First-principles data

At the PBEsol level, barium strontium titanium oxide (Ba2SrTi3O9) [Pm, no. 6] shows an a-axis lattice constant of 5.626 Å, a b lattice parameter of 3.928 Å and a c-axis length of 8.861 Å.

According to PBEsol, an ordered Ta0.5Nb0.5N(11-20) slab [P-6m2, no. 187] (4.5 Å film) (remark: doubtful: it includes the strain energy of another functional's geometry) has a surface energy of 2.90 J/m2.

At the PBEsol level, an intermetallic AuGaAl(11-20) slab [R-3m, no. 166] (6.4 Å film) shows a mean nearest-neighbour distance of 2.605 Å, a distance between the top and bottom atomic planes of the slab of 4.497 Å and a shortest nearest-neighbor distance of 2.578 Å.

At the r2SCAN+rVV10 level, a rock-salt PbS(110) slab (12.5 Å film) shows a VBM depth below vacuum of 4.63 eV. When PbS (Fm-3m) is measured, the ionisation energy is 5 eV (photoemission threshold).

According to WC, a ZrSiSe(100) slab [P4/nmm, no. 129] (12.6 Å film) has a WF of 4.56 eV.

At the HSE06@PBE level, a (10-10)-oriented surface of magnesium lithium phosphide (MgLiP) [P-62m, no. 189] (5.7 Å film) shows a VBM depth below vacuum of 4.37 eV.

At the SevenNet-0 (machine-learned potential) level, tetragonal SnO (remark: doubtful: it includes the strain energy of another functional's geometry) shows a heat of formation of -1.31 eV atom⁻¹. Experiment gives it a formation enthalpy of -285.8 kJ/mol (298 K).

According to PBEsol, B2NP [R3m, no. 160] has a heat of formation of -0.35 eV atom⁻¹.

At the PBEsol level, the V_{Br}[0] defect in Hg3Te2Br2 [I213, no. 199] (28-atom cell) shows a mean radial displacement of the defect's first coordination shell (positive outward) of 0.460 Å and a largest host-atom relaxation distance of 0.461 Å.

According to PBEsol, B1 CrN (remark: not the ground state) has an a-axis lattice constant of 4.052 Å, a ρ of 6.588 g/cm³, a mean nearest-neighbour distance of 2.026 Å and a shortest nearest-neighbor distance of 2.026 Å. Measurements on it find a = 4.15 Å (fcc) and a density of 6.1 g/cm³ (B1, X-ray density).

At the SevenNet-0 (machine-learned potential) level, LaBC [I4mm, no. 107] shows an alloy formation enthalpy from the I4/mmm parent compounds LaC2 and LaB2 of -21.75 meV atom⁻¹.

According to optB88-vdW, Pt2SSe2Te [Pm, no. 6] (remark: doubtful: it relaxed to a cell whose proportions differ from the given one's by over 8%) has an incompressibility of 50 GPa.